First-principles data

Formula, System, Theory, Remark, Additional specific resistance due to the solute [fΩ m²], Resistance–area product (RA) [fΩ m²], Average reflection probability R [%], Landauer conductance per unit area [×10¹⁵ S/m²]
N-doped Σ3 (110) twist grain boundary of bcc W, "interstitial site, solute coverage 1.17 atoms/nm²", r2SCAN + Landauer transport, this method missed its lab check on pure metals' clean boundaries; the functionals differ widely on the added resistance; may not be converged, -0.11, 1.40, 52.9, 0.3786
Ni at the Σ3 (111)[1-10] symmetric tilt grain boundary (coherent twin) in fcc Rh, "substituting for Rh, 5.33 solute atoms per nm²", PBEsol + Landauer transport, the same calculation in r2SCAN missed its lab check on pure metals' clean boundaries; what a magnetic solute adds depends strongly on the functional; the functionals differ on the solute's moment; may not be converged; its magnetic state is unsure, 0.109, 0.187, 29.2, 1.560